Calculated properties

EAM (force field) run on Co2Pd2Ni [I4mm] finished: frequency of the lowest Γ-point optical mode (negative values denote imaginary frequencies) = 97.72 cm^-1
PBEsol run on Cu4Zr3Sc [P4/mmm] finished: frequency of the lowest Γ-point optical mode (negative values denote imaginary frequencies) = 62.03 cm^-1
EAM (force field) run on Cu4Ag3 [R-3m] finished: frequency of the lowest Γ-point optical mode (negative values denote imaginary frequencies) = 38.86 cm^-1
r2SCAN run on Ga4Co3Mn [P4/mmm] (remark: doubtful) finished: frequency of the lowest Γ-point optical mode (negative values denote imaginary frequencies) = 85.32 cm^-1
PET-OMAD-S (machine-learned potential) run on Ag2Sc2C [R-3m] finished: frequency of the lowest Γ-point optical mode (negative values denote imaginary frequencies) = 64.17 cm^-1
PBEsol run on Sc2InAl2N5 [Imm2] finished: frequency of the lowest Γ-point optical mode (negative values denote imaginary frequencies) = -65.97 cm^-1
PBEsol run on AgAuPt2Sc4 [R-3m] finished: frequency of the lowest Γ-point optical mode (negative values denote imaginary frequencies) = 40.16 cm^-1
PBEsol run on LaCsTe2 [R-3m] finished: frequency of the lowest Γ-point optical mode (negative values denote imaginary frequencies) = 51.02 cm^-1
EAM (force field) run on Ti2Al3 [I4/mmm] (remark: doubtful: it relaxed to a cell whose proportions differ from the given one's by over 8%) finished: frequency of the lowest Γ-point optical mode (negative values denote imaginary frequencies) = 140.0 cm^-1
PBEsol run on VMnTlCl6 [P312] finished: frequency of the lowest Γ-point optical mode (negative values denote imaginary frequencies) = 41.24 cm^-1
SevenNet-l3i5 (machine-learned potential) run on Ti2VFe [P4/mmm] finished: frequency of the lowest Γ-point optical mode (negative values denote imaginary frequencies) = 143.6 cm^-1
PET-OMat-S (machine-learned potential) run on V2TaN [C2/m] finished: frequency of the lowest Γ-point optical mode (negative values denote imaginary frequencies) = 168.3 cm^-1
PBEsol run on InIr2Nb2 [P4/mbm] finished: frequency of the lowest Γ-point optical mode (negative values denote imaginary frequencies) = 54.96 cm^-1
PET-MAD-S 1.6 (machine-learned potential) run on Au2K2Cs [Cmc21] finished: frequency of the lowest Γ-point optical mode (negative values denote imaginary frequencies) = 24.22 cm^-1
MACE-MPA-0 (machine-learned potential) run on VZr3HfN5 [I4mm] (remark: not the ground state) finished: frequency of the lowest Γ-point optical mode (negative values denote imaginary frequencies) = 82.49 cm^-1
PBEsol run on Cu4Pt3 [R3m] finished: frequency of the lowest Γ-point optical mode (negative values denote imaginary frequencies) = 37.72 cm^-1